DFT results

r2SCAN+rVV10 run on KLa(CO3)2 in R-3 finished: net spin moment = 0.00 μB/atom
DFT (PBE) run on rutile-type ruthenium dioxide finished: net spin moment = 0.00 μB/atom